DFT results

compound	space group	case	theory	remark	ΔE_sub [eV]
Ta2Mo2SSe7	Pm, monoclinic	tellurium-for-selenium substitution (TeSe) (site 4 of 7), substituted fraction x = 1/14	optB88-vdW	doubtful: it includes the strain energy of another functional's geometry	0.9
Sn3Ge4	R-3m, rhombohedral	aluminum-for-germanium substitution (AlGe) (site 2 of 4), substituted fraction x = 1/24	PET-OMAD-S (machine-learned potential)	-	0.4
pyrite-type magnesium peroxide	-	beryllium-for-magnesium substitution (BeMg), substituted fraction x = 1/16	PBEsol	-	1.4
Ti2WAl	Fm-3m	Nb substituting for Ti, 1 in 16	r²SCAN	-	0.2